{"compound": "HfTi2Al2N2", "space_group": "P-3m1, #164", "method": "r2SCAN", "net magnetic moment [μB/atom]": 0.0}
{"compound": "Mg3W2O10", "space_group": "Pbcn, #60", "method": "r2SCAN", "remark": "the magnetic order is undecided", "net magnetic moment [μB/atom]": 0.1}
{"compound": "MoO3", "space_group": "P2/c, #13", "method": "r2SCAN", "net magnetic moment [μB/atom]": 0.0}
{"compound": "KSiH3S", "space_group": "P2_1/c, #14", "method": "HSE06", "net magnetic moment [μB/atom]": 0.0}
{"compound": "SrIr4Zn8", "space_group": "I4/mmm, #139", "method": "r2SCAN", "net magnetic moment [μB/atom]": 0.0}
{"compound": "Na3AgMg4(PO4)4·4H2O", "space_group": "P1, #1", "method": "HSE06", "net magnetic moment [μB/atom]": 0.0}
{"compound": "TiTaAl2", "space_group": "P4/mmm", "method": "OFR2", "net magnetic moment [μB/atom]": 0.0}
{"compound": "NdTeF", "space_group": "P4/nmm, #129", "method": "r2SCAN+rVV10", "remark": "4f moments left out", "net magnetic moment [μB/atom]": 0.0}
{"compound": "La3O3(OH)Se", "space_group": "R-3m, #166", "method": "optB86b-vdW", "net magnetic moment [μB/atom]": 0.0}
{"compound": "Ca8PbSn3O16", "space_group": "P2/m, #10", "method": "r2SCAN", "net magnetic moment [μB/atom]": 0.0}
{"compound": "chalcopyrite BeGeP2", "method": "r2SCAN+rVV10", "net magnetic moment [μB/atom]": 0.0}
{"compound": "Ca2Al2Sn2O9", "space_group": "Pbcn, #60", "method": "HSE06", "net magnetic moment [μB/atom]": 0.0}
{"compound": "AgV2F7", "space_group": "P-1, #2", "method": "r2SCAN", "net magnetic moment [μB/atom]": 0.4}
{"compound": "AgPtO3", "space_group": "Cmmm", "method": "r2SCAN", "net magnetic moment [μB/atom]": 0.0}
{"compound": "Sc3O2Se2", "space_group": "R-3m", "method": "r2SCAN", "net magnetic moment [μB/atom]": 0.0}
{"compound": "Al8C3N4", "space_group": "Cm", "method": "r2SCANh", "net magnetic moment [μB/atom]": 0.0}